Crystal	Symmetry	Case	Theory	ε_zz (z normal to the (0001) plane) [%]
trigonal Al10 Ti1 W1	P312, No. 149	+1.5% equibiaxial strain in (0001)	GGA-PBEsol	-0.852
rhombohedral Ir1 La6 O12	R3̄, No. 148	+2% equibiaxial strain in (0001)	r²SCAN	-1.618
rhombohedral Al1 As3 Ga4 N2	R3m, No. 160	-1% equibiaxial strain in (0001)	r²SCAN	0.488
rhombohedral Ge1 I1 La1 Zn1	R3̄m, No. 166	+2.4% equibiaxial strain in (0001)	HSE06+D3	-1.450
trigonal Hf2 Se10 Sn2 Zr1	P3̄m1, No. 164	-1% equibiaxial strain in (0001)	HSE06+D3	0.508
trigonal Cl6 Cs1 In1 Pb1	P312, No. 149	-0.75% equibiaxial strain in (0001)	HSE	1.083
hexagonal manganese disulfide	P6₃mc, No. 186	-2.4% equibiaxial strain in (0001)	rev-vdW-DF2	3.907
rhombohedral Sc2 Se1 Te2	R3̄m, No. 166	+0.8% equibiaxial strain in (0001)	r2SCAN+rVV10	-0.437